Computed values

ScMnY2S6 (#14) / DFT-r2SCAN (remark: may be too low, without LO-TO splitting) / max. phonon frequency: 370 cm^-1